{"compound": "trigonal ordered In0.5Sc0.5N", "space_group": "P3m1", "method": "MACE-MPA-0 (machine-learned potential)", "lowest zone-center optical phonon frequency (negative if imaginary) [cm⁻¹]": 113.3}